First-principles data

At the r2SCAN level, the (110) surface of Ba2MgMoO6 [Fm-3m] (ending in 2 O over Ba2MgMoO2) shows a change in distance of the outermost O atoms from the slab midplane on relaxation of -0.09 Å.

According to r2SCAN, the (001) surface of Ta7Mo [C2/m] (ending in half a plane of Mo over Ta) has a change in distance of the outermost Mo atoms from the slab midplane on relaxation of -0.32 Å.